DFT results

We ran r²SCAN+rVV10 on intermetallic NiAgZnBi2 (space group Cm, no. 8) and found that its net spin moment is 0.0 μB per atom. We ran DFT-r2SCAN on the silver vanadium oxide Ag3VO4 (space group I-43d, no. 220) (spin polarization neglected) and found that its volumetric mass density is 4.93 g/cc. When intermetallic Fe2Co3Al (space group Cmmm, no. 65) is calculated with DFT-r2SCAN, the volumetric mass density is 7.64 g/cc, the energy above the lowest-energy combination of other phases is 16 meV/atom, the crystal binding energy relative to isolated atoms is 4.84 eV atom⁻¹ and the density of states at the Fermi energy is 0.17 per eV per atom. When ludwigite Ni2MnO2(BO3) is calculated with r²SCAN+U, the net spin moment is 0.0 μB per atom.